DD-r2SCAN run on monoclinic ZrO2, C substitutional on O (C(O)), on the O site with 4 Zr neighbours at a mean 2.21 Å, net spin 1 μB at charge -1 and 0 μB at charge -2 (remark: one charge is never the lowest (negative U); the host also self-traps holes; such values missed their lab check) finished: emission FWHM at 0 K for hole capture in charge state -2 = 0.52 eV
HSE06 run on monoclinic HfO2, complex of a F interstitial defect and a Nb substitutional on Hf (F(i)–Nb(Hf)), charge -1, spin 1/2, about C1 symmetry, nucleus: O with 1 Nb at 2.02 Å and 2 Hf at 2.08 to 2.13 Å, 2.02 Å from the atom with the most spin finished: ¹⁷O isotropic hyperfine coupling constant = 3.38 MHz, ¹⁷O dipolar hyperfine coupling T (A∥ = a_iso + 2T) = -3.48 MHz, ¹⁷O quadrupolar coupling constant C_Q = -2.16 MHz, quadrupole asymmetry parameter = 0.41, local spin population from Voronoi analysis = 0.022 electrons
LDA on r2SCAN+rVV10 geometries run on slab model of the orthorhombic Pca21 Hf0.5Zr0.5O2 (101) surface (free-standing, 8 cation layers), polar axis c, Hf and Zr in alternate planes, 1×2 cell, with 3 × (F⁻ added on the positive face and O replaced by F on the negative face) per 74 Å² cell (remark: not checked against measurements; includes the effect of the field from its faces' net charge; the bare film is only metastable) finished: formation energy per surface charge pair from the bare film and HF, with H2O as byproduct (negative values are favorable) = -3.294 eV
r²SCAN run on an extra V atom in amorphous Cu50Ta50, relaxed from the largest voids, mean over sites (remark: a learned potential made the glass) finished: atoms-in-molecules (AIM) charge on V at the saddle of the easiest diffusion jump = 0.54 e, Bader volume of V at the saddle point of the lowest-barrier hop = 12.3 Å³, magnetic moment of V at the saddle point of the jump with the lowest migration barrier = 1.20 μB, first-neighbor distance of V at the saddle of the hop with the lowest activation energy = 2.37 Å
HSE06 ΔSCF on r2SCAN+rVV10 geometries run on p(2×2) asymmetric-dimer reconstruction of clean Ge(100), C atom (in C6H18HfN3; bonded to 3 H and N; C-N 1.46 Å; one of 4 alike) of the adsorbed product of the step Hf(NMe2)3* → Hf(NMe2)2* + NMe2* (earlier: Hf(NMe2)4 dissociates at its bond to NMe2), coverage 0.78 per nm² (remark: its lab check passed, but had no case like this; the product may have lower forms) finished: C 1s binding energy (referenced to the vacuum level of the adsorbate-free surface, calibrated to one measured line) = 291.31 eV
r2SCAN ΔSCF on r2SCAN+rVV10 geometries run on p(2×2) asymmetric-dimer reconstruction of clean Si(100), C atom (bonded to 3 H and C; one of 2 alike) of intact adsorbed acetylacetone (enol), coverage 0.85 per nm² (remark: not checked against measurements; at best metastable, as a reacted form is lower) finished: core-level C 1s binding-energy shift relative to C bonded to 3 H and C in gaseous Hacac, a mean over 2 such atoms = -1.33 eV, initial-state part of the C 1s shift (relative to C bonded to 3 H and C in gaseous Hacac, a mean over 2 such atoms) = 0.32 eV, final-state (screening) part of the C 1s shift (relative to C bonded to 3 H and C in gaseous Hacac, a mean over 2 such atoms) = -1.65 eV
ωB97M-V/SMD//B3LYP-D4 run on aqueous cleavage of the Si-O bond of Si(OSiH3)2(O⁻)-OSiH3 (a cluster model of SiO2 in an alkali) by water, 3 further explicit waters, in pure water, associative path (remark: this method missed its lab check) finished: gas-phase electronic contribution to the activation free energy at 25 °C = 33.3 kJ mol⁻¹, continuum solvation correction ΔΔG_solv to the free-energy barrier at 25 °C = 19.3 kJ mol⁻¹, ΔZPE‡ at 25 °C = 3.4 kJ mol⁻¹, thermal enthalpy contribution to ΔG‡ at 25 °C = -7.1 kJ mol⁻¹, entropic barrier −TΔS‡ at 25 °C = 19.7 kJ mol⁻¹
HSE06 run on HfSiO4 (space group I41/amd), Fe on Hf's site, charge +1, spin 7/2, about C1 symmetry, nucleus: Hf with 8 O at 2.06 to 2.30 Å, 3.84 Å from the atom with the most spin finished: local spin population from Voronoi analysis = -0.011 electrons, l = 1 component of the spin population in the atom's PAW sphere = -0.001 electrons, N_d↑ − N_d↓ in the atom's PAW sphere = -0.011 electrons
PW6B95-D3(BJ)//ωB97X-D3(BJ) run on gas-phase reaction MoCp2 + SiF(OH)(OSiH3)2 → MoH(OSiF(OSiH3)2)Cp2, second reactant: a molecular model of a silanol beside a fluoride; surface modeled: silica (remark: not checked against measurements) finished: activation enthalpy at 298 K relative to the separated reactants on the triplet surface = 58.5 kJ mol⁻¹
DD-PBE0 on HSE06 geometries run on 4H-SiC, complex of a vanadium substitutional on Si and antisite C on the Si sublattice, 4H polytype, charge 0, spin 1/2, on the quasi-cubic site of Si and the quasi-cubic site of Si, about C1 symmetry, nucleus: Si with 4 C at 1.87 to 1.89 Å, 3.06 Å from the atom with the most spin finished: local spin population from Voronoi analysis = 0.011 electrons
HISS run on substitutional nitrogen impurity (N_O) in an amorphous oxide of In and Zn in the atomic ratio 5:1, at an O site originally bonded to In at 2.05 Å, In at 2.09 Å, In at 2.09 Å, Fermi level at the conduction band minimum, against ½N2 and ½O2 (remark: a learned potential made the glass; not checked against measurements, and a related check on crystals missed; one site in one model; may include the glass's own relaxation; includes a lasting rearrangement of the glass) finished: defect formation energy E^f[X^q] for q = +1 = 5.37 eV, defect formation energy E^f[X^q] for q = -1 = 3.71 eV
rev-vdW-DF2 run on one Br_Ti substitutional defect at 4.2 Å depth under the TiN(100) surface finished: Br z-coordinate relative to the top atoms of the clean slab (positive towards vacuum) = -3.66 Å, displacement Δr of Br from its nominal lattice site = 0.58 Å, shortest Br–N distance = 2.26 Å, shortest Br–Ti distance = 2.49 Å, atoms-in-molecules (AIM) charge of bromine = -0.18 e, maximum host-atom displacement = 0.74 Å
rev-vdW-DF2//r2SCAN+rVV10 run on hydroxylated ZnO(0001) (wurtzite) with 5.6 μ-OH per nm², reaction O-H* + InCl3 → O-InCl2* + HCl (first ligand exchange), 1.08 nm² cell (remark: not checked against measurements; includes a rearrangement of the surface; the polar slab has an unscreened field) finished: E_ads before reaction (negative = bound) = -2.63 eV
r2SCAN+rVV10 run on clean Mo(110), band of the rock of CH3 bonded to Si (mixed with the rock of CH3 bonded to Mo and Si; the lower in wavenumber of 2 such; one mode per cell) at the reacting site before the step Cl* + SiMe3* → SiMe3Cl (earlier: SiMe3Cl dissociates at its bond to Cl), 1.1 nm² cell (remark: such values missed their lab check in r2SCAN+rVV10) finished: harmonic normal-mode frequency = 724 cm⁻¹, harmonic freq. (deuterated, H → D) = 533 cm⁻¹
HSE06 (partly with r2SCAN force constants) + T-matrix and Boltzmann transport run on zinc-blende ZnSe, Fe interstitial defect (Fe(i)), charge +1, 3 unpaired electrons, no free-carrier scattering, 1e20 defects/cm³, 300 K, relaxation-time approximation (remark: the same calculation in r2SCAN missed its lab check on dopants that give free carriers; the defect's scattering is probably a little low; leaves out scattering by the defect's spin or reorientation) finished: ν at 50% cumulative κ_L = 1.3 THz, mean free path below which phonons carry 50% of the heat = 100 nm
ωB97M-V/SMD//B3LYP-D4 run on the first transition state in the aqueous cleavage of the Si-Si bond of SiF2-Si on an edge of a ten-atom cage cut from silicon and capped with H, as on a (100) face (a cluster model of silicon) by HF2⁻ with NH4⁺, 3 further explicit waters, etchant at 1 mol/L, its parts already together, associative path; at this point: Si-F forms finished: WBI(Si–Si_leaving) = 0.93, intrinsic atomic orbital partial charge on the central silicon atom = 1.19 e, IAO atomic charge on the departing Si atom = -0.02 e, Wiberg bond order (WBO) of the forming silicon–fluorine bond = 0.15